DFT results

[r2SCAN+D3(BJ)] NbTiSe4 in P2/m, No. 10: energy of formation = -1.1 eV/atom
[PET-MAD-S 1.6 (machine-learned potential)] V4ZnSnC2 in P-6m2: energy of formation = -0.4 eV/atom